Simulation summary

stishovite (SiO2) [P4_2/mnm], +2.4% uniaxial strain along [110], other dimensions held by MACE-MPA-0 (machine-learned potential) -> E(ε) − E(0) 7.749 meV atom⁻¹, longitudinal stress in uniaxial tension (+) or compression (−) 12.22 GPa
NbMoCo4 [F-43m], +1% uniaxial strain along [111] by MACE-MPA-0 (machine-learned potential) -> E(ε) − E(0) 0.655 meV atom⁻¹, longitudinal stress in uniaxial tension (+) or compression (−) 1.611 GPa
BeZn3Te4 [P3m1], +3.6% shear strain between [1-100] and [0001] by DFT (PBEsol) -> E(ε) − E(0) 2.310 meV atom⁻¹, shearing stress (τ) 0.774 GPa
InGaSb2 [P3m1], -3% biaxial strain in the (10-10) plane by DFT (PBEsol) -> E(ε) − E(0) 17.00 meV atom⁻¹, mean in-plane stress σ∥ (positive = tensile) -2.822 GPa